α-cristobalite SiO2(101) surface with 4.9 single silanol groups per nm², band of the Si-O stretch of OH bonded to Si (mixed with the motion of the slab's own bonds; bend of OH bonded to Si; 2 modes per cell) at the reacting site before the step O-SiMe3* + ZnEt2 → O-ZnEt* + SiMe3Et (earlier: SiMe3(NMe2) binds at O-H and loses NMe2 as HNMe2), cell area 1.6 nm² by r2SCAN+rVV10 (remark: such values missed their lab check in r2SCAN+rVV10) -> intensity-weighted centroid of the harmonic frequencies 971 cm⁻¹, harmonic band position after H → D exchange 939 cm⁻¹
(0001)-oriented β-Si3N4 with 6.0 OH and 6.0 NH surface species per nm², band of the rock of CH3 bonded to N (mixed with the antisymmetric deformation of CH3 bonded to N; the highest in wavenumber of 3 such; 3 modes per cell) at the reacting site after the step O-H* + Hf(NMe2)4 → O-Hf(NMe2)3* + HNMe2, cell area 1.5 nm² by DFT (PBEsol) (remark: such values missed their lab check in r2SCAN+rVV10; the product may have lower forms) -> intensity-weighted centroid of the harmonic frequencies 1241 cm⁻¹
wurtzite gallium mononitride, defect pair of substitutional indium on the gallium site and substitutional silicon on the gallium site (In(Ga)–Si(Ga)), charge +1, C1 symmetry, local vibrational mode: the 2nd highest of 7, mainly a stretch of N-Si by HSE06 at r2SCAN's lattice -> harm. freq. 797 cm⁻¹
clean Au(111) surface, band of the skeletal bend at N bonded to two Au and two C (mixed with the rock of CH3 bonded to N; the higher in wavenumber of 2 such; one mode per cell) at the reacting site after the step SiMe3(NMe2) → SiMe3* + NMe2*, cell area 1.2 nm² by r2SCAN+rVV10 (remark: such values missed their lab check in r2SCAN+rVV10; the real surface's full reconstruction is left out; the product may have lower forms) -> harm. freq. 488 cm⁻¹, harmonic band position after H → D exchange 408 cm⁻¹